Computed values

Calculations on Na2InGaTe4 (Fmm2) with SG4 yield a calculated bandgap energy of 0.45 eV.